First-principles data

Calculations on cubic CaSiO3 perovskite (Pm-3m) (-1% uniaxial strain along [001]) with rigid-ion Morse (force field) yield a lowest optical phonon at the zone centre (negative if imaginary) of 239.3 cm⁻¹.
Calculations on Ca₄Ga₆O₁₃ (No. 217) (on the lattice of Ca4Al6O13) with HSE06 (remark: without LO-TO splitting) yield a top optical phonon of 796 cm⁻¹.
With r²SCAN+D4, we obtain for ordered Cd₀.₂₅Zn₀.₇₅S (No. 115) (remark: without LO-TO splitting) a top optical phonon of 333 cm⁻¹.
Calculations on Pb3SSe2 (P-3m1) with PET-OMAD-S (machine-learned potential) yield a shear modulus (Hill average) of 23.25 GPa, a Young's modulus (Hill average) of 60.23 GPa, an elastic constant C11 of 79.10 GPa, an elastic constant C12 of 26.37 GPa, an elastic constant C13 of 41.62 GPa and an elastic constant C33 of 64.13 GPa.
With r²SCAN, we obtain for NiAu₃ (No. 139) a resistivity from phonons at 300 K (in the basal plane) of 3.667 μΩ cm, a resistivity from phonons at 300 K (along c) of 2.972 μΩ cm, an electron-phonon coupling constant λ of 0.125 and an electrons' mean free path at 300 K of 29.46 nm.
Calculations on MoAl5 (P6322) with HSE06 yield a calculated band gap of 0.0 eV.
Calculations on RbAgTe (No. 187) with PBEsol yield an energy of formation of -0.6 eV per atom.
With PBEsol, we obtain for Ba2CaSrTaNbO9 (P3m1) (remark: doubtful) a hole mass (harmonic mean over directions) of 1.983 m_e.
With B1WC, we obtain for TiSn₂S₃Se₃ (No. 156) a calculated band gap of 1.0 eV.
Calculations on CuGeAsTe (No. 160) with v2-sregTM yield a density of states within about 0.2 eV of the Fermi level of 0.283 states/eV per atom and a mean Fermi velocity of 4.338 10⁵ m/s.
With sX-LDA, we obtain for In2Al4P3Sb3 (P3m1) a calculated band gap of 0.6 eV.
With r²SCAN+rVV10, we obtain for NiTe₅ (No. 65) (at 1.5 GPa) a lattice constant a of 3.899 Å, a lattice constant b of 14.47 Å, a lattice constant c of 5.916 Å, a density of 6.930 g/cm³, a mean distance to the nearest neighbour of 2.780 Å and a mean distance from the Ni site to its 6 nearest neighbours of 2.715 Å.
With HSE06, we obtain for YPd₄CuGa₂ (No. 123) a calculated band gap of 0.0 eV.
Calculations on Cr₂PdNi₃P₃ (No. 38) with PBEsol yield a bulk modulus of 187 GPa.
Calculations on Al₆BP₇ (No. 160) with HSE06 yield a calculated band gap of 1.8 eV.
With MS1, we obtain for In₆P₂AsSb₃ (No. 156) an energy of formation of -0.1 eV per atom.